Computed values

Formula; System; Method; Remark; ΔE_TS relative to the clean surface (gas-phase reference for both) [eV]
reaction Ru(C2H5)Cp(CO)2* + H* → Ru(C2H5)(CO)2* + CpH* on Ru(0001) precovered with 10.1 H per nm²; 1.59 nm² cell; rev-vdW-DF2; "this method missed its lab check on clean surfaces' barriers; the layer rearranges into a higher form than its reference, and a lower one may exist; the search may have missed a lower arrangement of the layer; a lower path, on which other bonds change too, may exist; only an estimate, as no saddle converged; the clean surface's cell may differ in width; the clean surface's value is doubtful"; 1.52
reaction MoH2Cp2* + O* → MoH2(cyclo[CCHCHCHCH])(Cp)* + OH* on Mo(110) precovered with 6.8 O per nm²; 1.75 nm² cell; RPBE//rev-vdW-DF2; -; 1.33